crystal; symmetry; method; small-sphere absorption in water over the 400–700 nm range [μm²/μm³]; small-sphere absorption in water over the 700–1350 nm range [μm²/μm³]
orthorhombic TaNb6Mo5; Cmmm, no. 65; r2SCAN meta-GGA; 11; 3.9
tetragonal ScCu2Zn4; I4/mmm, no. 139; r2SCAN meta-GGA; 16; 5.4
Y6SnAs3S2; C2/m; r2SCAN meta-GGA; 13; 10
orthorhombic Fe2PtAu; Pmmm, no. 47; r2SCAN meta-GGA; 16; 5.1